| formula | symmetry | theory | result |
|---|---|---|---|
| YSc3Zn4 | P4/mmm | DFT-r2SCAN | shortest Sc–Zn distance 2.87 angstrom; shortest Y–Zn distance 3.01 angstrom |
| NaHgCrCl<sub>6</sub> (sodium mercury chromium chloride) | P-31c, no. 163 | r²SCAN+U+rVV10 | shortest Cr–Cl distance 2.36 angstrom; shortest Hg–Cl distance 2.67 angstrom; shortest Na–Cl distance 2.79 angstrom |
| Hf<sub>2</sub>TiCu<sub>4</sub>Si<sub>4</sub> (hafnium titanium copper silicide) | Immm, no. 71 | DFT-r2SCAN | shortest Cu–Si distance 2.30 angstrom; shortest Ti–Si distance 2.71 angstrom; shortest Hf–Cu distance 2.80 angstrom |
| CsTl<sub>2</sub>PuI<sub>6</sub> (cesium thallium plutonium iodide) | P1, no. 1 | r²SCAN+rVV10 | shortest Pu–I distance 3.09 angstrom; shortest Tl–I distance 3.39 angstrom; shortest Cs–I distance 3.72 angstrom |
| intermetallic BaPd<sub>2</sub>InSn | P4/nmm, no. 129 | DFT-r2SCAN | shortest Pd–In distance 2.71 angstrom; shortest Pd–Sn distance 2.74 angstrom; shortest Ba–Pd distance 3.51 angstrom |
| SrLa<sub>4</sub>Sb<sub>5</sub> (strontium lanthanum antimonide) | Immm, no. 71 | r²SCAN+rVV10 | shortest La–Sb distance 3.21 angstrom; shortest Sr–Sb distance 3.28 angstrom |
| Co<sub>2</sub>Mn<sub>3</sub>S<sub>8</sub> (cobalt manganese sulfide) | C2/m, no. 12 | DFT-r2SCAN | shortest Co–S distance 2.27 angstrom; shortest Mn–S distance 2.32 angstrom |
| As<sub>2</sub>PdS<sub>3</sub>Sc<sub>6</sub> | C2/m, no. 12 | DFT-r2SCAN | shortest Sc–S distance 2.59 angstrom; shortest Sc–As distance 2.68 angstrom; shortest Sc–Pd distance 2.70 angstrom |
| intermetallic CrRh<sub>12</sub>Pt<sub>3</sub> | P4/mmm, no. 123 | DFT-r2SCAN | shortest Cr–Rh distance 2.66 angstrom; distance between nearest rhodium atoms 2.66 angstrom; shortest Rh–Pt distance 2.70 angstrom |
| Au2AgGa | P4/mmm | DFT-r2SCAN | shortest Au–Ga distance 2.73 angstrom; shortest Au–Ag distance 2.90 angstrom |
| intermetallic V<sub>2</sub>RhPd<sub>5</sub> | Pbam, no. 55 | DFT-r2SCAN | shortest V–Rh distance 2.64 angstrom; shortest V–Pd distance 2.68 angstrom; distance between nearest palladium atoms 2.71 angstrom |
| Cl<sub>8</sub>Cs<sub>2</sub>Ge<sub>3</sub> | C2/m, no. 12 | r²SCAN+rVV10 | shortest Ge–Cl distance 2.49 angstrom; shortest Cs–Cl distance 3.35 angstrom |
| CrHS<sub>2</sub> | Pnma, no. 62 | DFT-r2SCAN | shortest H–S distance 1.37 angstrom; shortest Cr–S distance 2.36 angstrom |
| Dy2ErIn3Te6 | C2/m | r²SCAN+rVV10 | shortest Er–Te distance 3.06 angstrom; shortest Dy–Te distance 3.08 angstrom; shortest In–Te distance 3.37 angstrom |
| La3GdO | Pm-3m | r²SCAN+rVV10 | shortest La–O distance 2.59 angstrom; shortest La–Gd distance 3.66 angstrom |
| Sr4Fe3ReO12 | Im-3m | r²SCAN+U | shortest Re–O distance 1.86 angstrom; shortest Fe–O distance 1.97 angstrom; shortest Sr–O distance 2.79 angstrom |
| hydrogen sulphide | Pbcm, no. 57 | r²SCAN+rVV10 | shortest H–S distance 1.35 angstrom |
| LaSc<sub>2</sub>Ge<sub>4</sub> (lanthanum scandium germanide) | Immm, no. 71 | DFT-r2SCAN | distance between nearest germanium atoms 2.54 angstrom; shortest Sc–Ge distance 2.77 angstrom; shortest La–Ge distance 3.22 angstrom |
| Ba<sub>2</sub>ZnF<sub>8</sub> (barium zinc fluoride) | C2/m, no. 12 | DFT-r2SCAN | shortest Zn–F distance 1.85 angstrom; distance between nearest fluorine atoms 1.91 angstrom; shortest Ba–F distance 2.67 angstrom |
| Ca5Mg | Cmmm | DFT-r2SCAN | shortest Ca–Mg distance 3.68 angstrom; distance between nearest calcium atoms 3.72 angstrom |
| Ba<sub>3</sub>SrRh<sub>2</sub>O<sub>9</sub> (barium strontium rhodium oxide) | P-3m1, no. 164 | DFT-r2SCAN | shortest Rh–O distance 1.89 angstrom; shortest Sr–O distance 2.34 angstrom; shortest Ba–O distance 2.88 angstrom |
| Sr<sub>3</sub>Cu<sub>4</sub>Ge<sub>4</sub> (strontium copper germanide) | Immm, no. 71 | DFT-r2SCAN | shortest Cu–Ge distance 2.43 angstrom; shortest Sr–Cu distance 3.22 angstrom |
| Ta4Mn2Si5 | Ibam | DFT-r2SCAN | shortest Mn–Si distance 2.43 angstrom; distance between nearest silicon atoms 2.48 angstrom; shortest Ta–Si distance 2.51 angstrom |
| Ba<sub>2</sub>CrTiO<sub>6</sub> (barium chromium titanium oxide) | I4/mmm, no. 139 | r²SCAN+U | shortest Cr–O distance 1.93 angstrom; shortest Ti–O distance 1.97 angstrom; shortest Ba–O distance 2.79 angstrom |